DFT results

Task: estimate the r2SCAN+U result for PrMn₂O₅ in Pbam, #55.
Answer: nearest neighbours (Mn–O) 1.88 Å and nearest neighbours (Pr–O) 2.41 Å

Task: estimate the DFT (r2SCAN) result for Ca₃Pt₇Au₂ in R-3m, #166.
Answer: nearest neighbours (Pt–Pt) 2.67 Å, nearest neighbours (Pt–Au) 2.77 Å, nearest neighbours (Ca–Pt) 3.08 Å and nearest neighbours (Ca–Au) 3.12 Å

Task: estimate the DFT (r2SCAN) result for BaCu₄Sb₂ in R-3m, #166.
Answer: nearest neighbours (Cu–Cu) 2.60 Å, nearest neighbours (Cu–Sb) 2.61 Å and nearest neighbours (Ba–Sb) 3.46 Å

Q: What does r2SCAN+rVV10 give for Y2NI3 in C2/m?
A: The nearest neighbours (Y–N) is 2.23 Å and the nearest neighbours (Y–I) is 3.09 Å.